DFT results

We ran HSE06 on r²SCAN geometries on an O atom (bonded to 1 In, 1 Ga and 2 Zn at 1.83 to 2.14 Å) in amorphous InGaZnO4 (defect-free, quenched sample 5) (remark: such values missed their lab check; a learned potential made the glass) and found that its ¹⁷O quadrupolar coupling constant C_Q is -3.16 MHz. We ran r²SCAN+rVV10 on m-phase Hf₀.₅Zr₀.₅O₂ (P21/c) with a silicon content of 6.25% of all cations (epitaxially strained to the (111) plane of the polar phase at -3% biaxial strain, in its own lowest-energy orientation, single Hf₁₅Zr₁₅Si₂O₆₄ SQS) (remark: the monoclinic phase is strongly distorted) and found that its average Born effective charge of Si is 4.14 e, its average Born effective charge of Hf is 5.17 e, its average Born effective charge of Zr is 5.25 e and its average Born effective charge of O is -2.57 e. When a Ga atom (neighbours O at 1.89, 1.92, 2.01 and 2.07 Å; H at 1.57 Å; nearest metal Ga at 2.92 Å; 1.57 Å from the defect) at an O vacancy holding one H (charge -1; as H on metal; the missing O was bonded to 3 Ga; nearest metals Ga at 1.7 Å, Ga at 1.9 Å, Ga at 2.2 Å, Ga at 2.7 Å and Ga at 3.2 Å) in Ga₂O₃ with an amorphous structure is calculated with r²SCAN ΔSCF (remark: not checked against measurements; a learned potential made the glass; metals trap two of the electrons, and in HSE06 such forms are almost never as stable as charge +1; without the cell's charged background, about 0.2 eV higher per unit of positive charge), the core-electron binding energy shift ΔCEBE of Ga 2p from the Ga mean in the defect-free film is -0.05 eV. We ran transition-state theory on optB88-vdW//r²SCAN+rVV10 on the reaction RuO4 → RuO3* + O* at a full inhibitor layer of bis(dimethylamino)dimethylsilane (bound by SiMe2(NMe2)2 → SiC6H17N2* + ½ H2; 1.9 per nm²) on bare Ru(0001) (1.57 nm² cell, gas at 10 Pa) (remark: not checked against measurements; from a constrained structure, not a true saddle; other bonds change too; the adsorbed precursor is ionized, so this holds only at about one per cell; the inhibitors move aside, over an unknown barrier; with estimated vibrations) and found that its log10 of net reaction events per site per second at 150 °C, disregarding competing reactions is 4.3, its log10 of net reaction events per site per second at 250 °C, disregarding competing reactions is 4.3 and its log10 of net reaction events per site per second at 350 °C, disregarding competing reactions is 4.2. We ran r2SCAN meta-GGA on oxygen substituting for phosphorus (O(P)) in c-boron monophosphide (charge-neutral, 1 unpaired spin) and found that its distance between O and its 3 nearest B neighbours is 1.64 Å, its radial force constant k_r between O and each of its 3 nearest B neighbours is 1.5 eV/Å², its 4th shortest O–B interatomic distance is 2.69 Å and its O–B stretching force constant for the 4th nearest B atom is 0.8 eV/Å². We ran r²SCAN+rVV10 on tetragonal ZrO₂ (P42/nmc) (pinned to the (001) surface mesh of the polar phase at +1% biaxial strain, own lowest-energy film orientation) (remark: this method missed its lab check) and found that its direction-averaged clamped-strain static permittivity is 62.9, its static relative permittivity perpendicular to the film plane, strain held fixed, 4-fold axis lying in the plane is 82.4, its lowest eigenvalue of the clamped static dielectric tensor is 17.5, its intermediate principal clamped static permittivity ε^S is 82.4 and its maximum principal value of the clamped static dielectric tensor (constant strain) is 88.9. We ran optB88-vdW//rev-vdW-DF2 on hexagonal dinickel phosphide (remark: not checked against measurements) and found that its Δ_fH at T = 298 K, harmonic, referenced to Ni(s) + black P is -0.429 eV atom⁻¹. We ran HSE06 on r²SCAN geometries on an O atom (neighbours Zn at 1.98 Å (which has 4 O), Zn at 2.01 Å (4 O), In at 2.15 Å (5 O), In at 2.33 Å (4 O); 3.18 Å from the defect) at an O vacancy (charge +1; the missing O was bonded to 1 In and 3 Zn; nearest metals Zn at 1.9 Å, Zn at 2.5 Å, In at 2.5 Å, Zn at 2.7 Å and Zn at 3.0 Å) in amorphous In-Zn-O with In:Zn = 1:2 (remark: a learned potential made the glass; this form is never the stable one in HSE06) and found that its atomic s spin population ρ_s in the PAW sphere is 0.011 electrons and its p-orbital spin population in the atom's PAW sphere is 0.095 electrons. When IrF/IrSi(011), Si-terminated, axes b < a < c is calculated with RPBE//rev-vdW-DF2 (remark: the same calculation in rev-vdW-DF2 missed its lab check), the formation energy referenced to solid Ir and gas-phase HF and H₂ is 0.65 eV. When aluminium (Fm3̄m) (under equibiaxial tensile strain in the (100) plane, relaxed along the normal) is calculated with r2SCAN meta-GGA, the initial slope of the equibiaxial stress–strain curve is 147 GPa. When an O atom (bonded to 3 In and 1 Zn; 2.51 Å from the defect) at an O vacancy holding two H (charge +2; as one H on metal and a hydroxyl; the missing O was bonded to 2 In, 1 Ga and 1 Zn; nearest metals Ga at 1.8 Å, In at 2.2 Å, Zn at 2.5 Å, In at 2.5 Å and In at 3.6 Å) in amorphous In-Ga-Zn oxide (In:Ga:Zn = 2:3:1) is calculated with LAK on r²SCAN geometries (remark: such values missed their lab check; a learned potential made the glass), the ¹⁷O quadrupolar coupling constant C_Q is 2.74 MHz. We ran detailed balance with unit sticking on r²SCAN+rVV10//rev-vdW-DF2 on CH3CH(CH3)NCH2 adsorbed on Ni/Si-terminated NiSi(010) (axes b < a < c) (remark: the same calculation in rev-vdW-DF2 missed its lab check on binding energies) and found that its log10 of the thermal desorption rate constant k_des in s⁻¹ at 200 °C is -11.9, its log10 of the thermal desorption rate constant k_des in s⁻¹ at 300 °C is -6.7 and its log10 of the thermal desorption rate constant k_des in s⁻¹ at 400 °C is -3.0. When the reaction GeCl2(g) + Cl* → GeCl3* (insertion in a surface bond) at a surface Si atom on Cl-covered Si(111) (1.15 nm² cell) is calculated with r²SCAN+rVV10 (remark: not checked against measurements), the ΔE_ads of the pre-reaction complex (negative when bound) is -0.32 eV and the reaction energy ΔE_r with respect to the isolated reactants is 0.39 eV. When an O atom (bonded to 2 In at 1.97 to 2.01 Å and 1 Zn at 1.98 Å; 3.7 Å from the defect's centre; 1.0 Å into the amorphous InGaZnO4 from the interface) at an O vacancy with added H (charge +2; spin moment 1 μB; 1.4 Å into the amorphous InGaZnO4 from the interface) in a stack of amorphous SiO₂/amorphous InGaZnO₄ heterostructure is calculated with r²SCAN ΔSCF on HSE06 geometries (remark: atoms' shifts narrowly missed their lab check; one small model of the interface; the mean of any spin-split line; includes a wider rearrangement of the stack; atoms move off their sites; the passivant doesn't stay bonded at the defect), the O 1s chemical shift from the average binding energy in the bulk-like region of the amorphous InGaZnO₄ in the absence of the defect is 0.21 eV. When the gas-phase reaction Al(tfac)3 → Al(tfac)2 + tfac (tfac: trifluoroacetylacetonato) is calculated with a collision-limit estimate on r²SCAN-D4//PBE0-D3(BJ) (remark: not checked against measurements; the program warned about an electronic state), the log10 of the upper limit to the high-pressure-limit rate constant (s⁻¹) at 200 °C is -22.2, the log10 of the upper limit to the high-pressure-limit rate constant (s⁻¹) at 300 °C is -14.5 and the log10 of the upper limit to the high-pressure-limit rate constant (s⁻¹) at 400 °C is -9.1. We ran PBE0-D3(BJ) on the gas-phase reaction BMe2Cl → BMe2 + Cl and found that its r(B-Cl), leaving ligand, reactant geometry is 1.772 Å, its total bond order to the leaving ligand (Wiberg-Mayer analysis) is 1.20, its inverse compliance constant of the breaking bond is 308 N/m, its net charge on the dissociating ligand in the undissociated reactant from Bader analysis is -0.73 e and its vertical bond dissociation energy, electronic energy only is 527 kJ/mol.